Calculated properties

crystal	symmetry	system	method	remark	result	observed
spinel CdS4Y2	-	+3% biaxial strain parallel to (001)	r2SCAN	-	frequency of the lowest Γ-point optical mode (negative values denote imaginary frequencies) 58.06 cm-1; average high-frequency dielectric constant 5.526; n_∞ (orientational average) 2.351	-
trigonal In2NP	P3m1	shear strain of +4.5% between the [1-100] and [0001] directions	PET-MAD-S 1.6 (machine-learned potential)	without LO-TO splitting	maximum zone-center phonon frequency (no LO-TO splitting) 503 cm-1	-
Si	C2/m	+1.6% biaxial strain in the (001) plane, other dimensions held	PBE	-	calculated energy band gap 0.25 eV	unstrained Si (Fd-3m): band gap = 1.11 eV (298 K)
gallium selenide	-	2D form, in-plane ε_xx = ε_yy = +2.25%	PBEsol+D3	-	frequency of the lowest Γ-point optical mode (negative values denote imaginary frequencies) 54.40 cm-1	-